First-principles data

TaNb in P21/m by HSE06 hybrid DFT => lowest zone-center optical phonon frequency (negative if imaginary) 77.50 cm⁻¹
TaIr5 in Cmmm, orthorhombic, ε_biax = -0.75% in the (001) plane by r2SCAN meta-GGA => lowest zone-center optical phonon frequency (negative if imaginary) 115.5 cm⁻¹
FeGa2Si in P63/mmc, -1.2% biaxial strain in the (0001) plane by DFT (PBEsol) => lowest zone-center optical phonon frequency (negative if imaginary) 100.3 cm⁻¹
Y3Zn2Al in P4/mmm, tetragonal by r2SCAN meta-GGA => lowest zone-center optical phonon frequency (negative if imaginary) 90.10 cm⁻¹
Cu2HgBrCl2I in P1, triclinic, ε_biax = -0.8% in the (001) plane by PET-OMat-S (machine-learned potential) => lowest zone-center optical phonon frequency (negative if imaginary) 28.97 cm⁻¹
YTaAs in I4/mmm, tetragonal, ε_biax = +2.25% in the (001) plane by PET-OMAD-S (machine-learned potential) => lowest zone-center optical phonon frequency (negative if imaginary) 108.2 cm⁻¹
ZnSb2S in R3m, rhombohedral by PBEsol+D3 => lowest zone-center optical phonon frequency (negative if imaginary) 28.99 cm⁻¹
CdCN2 in R-3m, rhombohedral, +1% (0001) biaxial strain, out-of-plane dimension fixed by r²SCAN+D3(BJ)-ATM => lowest zone-center optical phonon frequency (negative if imaginary) 188.5 cm⁻¹, mean electronic dielectric constant ε_∞ 4.135, long-wavelength refractive index n_∞ averaged over polarisation directions 2.034, refractive index difference n_e − n_o 0.645
NbNi2 in Cmcm, +1.6% biaxial strain in the (001) plane, other dimensions held by SevenNet-0 (machine-learned potential) => lowest zone-center optical phonon frequency (negative if imaginary) 95.15 cm⁻¹
MoCu2 in R-3m, rhombohedral by DFT (PBEsol) => lowest zone-center optical phonon frequency (negative if imaginary) 105.1 cm⁻¹
Mg3Sc4Al in P4/mmm, tetragonal by HSE06 hybrid DFT => lowest zone-center optical phonon frequency (negative if imaginary) 93.80 cm⁻¹
TaWCu2 in Pm, monoclinic by HSE06 hybrid DFT => lowest zone-center optical phonon frequency (negative if imaginary) 68.71 cm⁻¹